Simulation summary

perturbation theory (r2SCAN) predicts that Si4TeS2 in Pmn2_1 (temperature: 900, bands: hse06, carriers: holes, doping: 19) has an ε∞ used in AMSET of 9.8.